| crystal | space group | case | functional | theoretical minimum direct band gap [eV] |
|---|---|---|---|---|
| Cl2 H5 N1 | Imm2 | under 2 GPa pressure | DD-r2SCANH | 9.280 |
| YCuOTe | P4/nmm | - | LDA | 1.871 |